Computed values

1. CdZn4SSe4 (R3m), +0.75% uniaxial strain along [0001]: GGA-PBE total energy per atom referenced to zero strain 0.326 meV/atom, applied uniaxial stress (σ > 0 for tension) 0.664 GPa
2. monoclinic In5P3As2 (#8), -1.2% uniaxial strain along [010]: GFN1-xTB (tight binding) total energy per atom referenced to zero strain 0.721 meV/atom, applied uniaxial stress (σ > 0 for tension) -0.719 GPa
3. monoclinic InTl2GaSe4 (#10), +0.5% biaxial strain in the (001) plane: PET-OMAD-S (machine-learned potential) total energy per atom referenced to zero strain 0.331 meV/atom, half-trace of the in-plane stress tensor (compression negative) 0.420 GPa
4. hexagonal lithium iodide, -1.2% biaxial strain in the (0001) plane: PET-OMat-S (machine-learned potential) total energy per atom referenced to zero strain 0.754 meV/atom, half-trace of the in-plane stress tensor (compression negative) -0.308 GPa